Calculated properties

r²SCAN run on amorphous Ti0.61Ge0.22Nb0.17O2.085 (remark: a learned potential made the glass) finished: static k value = 19.808
r²SCAN run on amorphous Hf0.59Zr0.34Si0.07O2 (remark: a learned potential made the glass) finished: static k value = 18.941
r²SCAN run on amorphous Si0.95B0.05O1.975 (remark: a learned potential made the glass) finished: static k value = 3.731
r²SCAN run on amorphous LaAlHfOxNy (La:Al:Hf = 39:35:26, O:N = 50:50) (remark: a learned potential made the glass) finished: static k value = 21.105
r²SCAN run on amorphous Zn0.75In0.16Al0.09O1.125 (remark: a learned potential made the glass) finished: static k value = 13.020
r²SCAN run on amorphous SiAlOxNy (Si:Al = 95:5, O:N = 48:52) (remark: a learned potential made the glass) finished: static k value = 6.131
r²SCAN run on amorphous Ta0.79Ti0.11Lu0.1O2.345 (remark: a learned potential made the glass) finished: static k value = 21.791
r²SCAN run on amorphous Zr0.55Hf0.26Si0.19O2 (remark: a learned potential made the glass) finished: static k value = 16.862
r²SCAN run on amorphous Hf0.47Ta0.37W0.16O2.345 (remark: a learned potential made the glass) finished: static k value = 16.754
r²SCAN run on amorphous Si72La28 oxide (remark: a learned potential made the glass) finished: static k value = 9.149
r²SCAN run on amorphous Ta0.69Al0.31O2.19 (remark: a learned potential made the glass) finished: static k value = 14.633
r²SCAN run on amorphous Zr0.44Y0.28Hf0.15Si0.13O1.86 (remark: a learned potential made the glass) finished: static k value = 17.648
r²SCAN run on amorphous In0.73Ga0.18Zn0.09O1.45 (remark: a learned potential made the glass) finished: static k value = 14.254
r²SCAN run on amorphous Hf66Ba18Al16 oxide (remark: a learned potential made the glass) finished: static k value = 15.875
r²SCAN run on amorphous B56Ge38Si6 oxide (remark: a learned potential made the glass) finished: static k value = 4.226
r²SCAN run on amorphous Hf0.61Si0.23Al0.16O1.92 (remark: a learned potential made the glass) finished: static k value = 12.742
r²SCAN run on amorphous B0.51Si0.49O1.745 (remark: a learned potential made the glass) finished: static k value = 3.639
r²SCAN run on amorphous SiAlOxNy (Si:Al = 55:45, O:N = 60:40) (remark: a learned potential made the glass) finished: static k value = 7.955
r²SCAN run on amorphous Al56Hf44 oxynitride with 30% N (remark: a learned potential made the glass) finished: static k value = 15.842
r²SCAN run on amorphous Ge0.28Te0.56Se0.16 (remark: a learned potential made the glass) finished: static k value = 18.237
r²SCAN run on amorphous B0.5Si0.5O1.75 (remark: a learned potential made the glass) finished: static k value = 3.691
r²SCAN run on amorphous Si92Mg8 oxide (remark: a learned potential made the glass) finished: static k value = 4.270
r²SCAN run on amorphous Y0.45Hf0.21Si0.2La0.14O1.705 (remark: a learned potential made the glass) finished: static k value = 15.824
r²SCAN run on amorphous Sb11Ge6Se73Te10 (remark: a learned potential made the glass) finished: static k value = 17.311